Calculated properties

CrB-type ScSi in Cmcm, Ca substituting for Sc, 1 in 14; DFT (r2SCAN); lattice constant a 4.028 Å; lattice constant b 9.949 Å; cell length c 3.675 Å; mean distance between the dopant and its 7 nearest neighbours 2.911 Å; relative change in volume per atom 1.806 %
TaWMo4 in Cmmm; DFT (r2SCAN); lattice constant a 4.493 Å; lattice constant b 9.553 Å; cell length c 4.491 Å; density 12.90 g/cm^3; mean NN distance 2.741 Å; minimum nearest-neighbour distance 2.729 Å
V4Ru4Ir5 in I4/m; DFT (PBEsol); lattice constant a 9.655 Å; cell length c 3.770 Å; density 14.83 g/cm^3; mean NN distance 2.624 Å; minimum nearest-neighbour distance 2.615 Å
Cs2NbOCl5 in I4mm; DFT (r2SCAN); lattice constant a 7.138 Å; cell length c 10.78 Å
BiIn3Se6 in P2_1/m, Sn substitutional on In (site 2 of 3), 1 in 12; DFT (r2SCAN); lattice constant a 11.31 Å; lattice constant b 4.080 Å; cell length c 13.34 Å; mean distance between the dopant and its 5 nearest neighbours 2.803 Å; relative change in volume per atom 0.569 %
CuAu-ordered CuInS2 in P-4m2, Mn substituting for Cu, 1 in 8; DFT (r2SCAN); lattice constant a 3.972 Å; cell length c 5.504 Å; mean distance between the dopant and its 4 nearest neighbours 2.419 Å; relative change in volume per atom 2.308 %
LaY4Al5 in P4/mmm; DFT (r2SCAN); lattice constant a 3.646 Å; cell length c 18.23 Å; density 4.314 g/cm^3; mean NN distance 3.136 Å; minimum nearest-neighbour distance 3.103 Å
HfNb2Si2C5 in Cm; DFT (r2SCAN); lattice constant a 5.695 Å; lattice constant b 3.289 Å; cell length c 14.04 Å